Simulation summary

| Compound | Symmetry | Theory | Formation energy [eV per atom] |
|---|---|---|---|
| Ba2HgMoO6 | Fm-3m | DFT-HSE06 | -2.12 |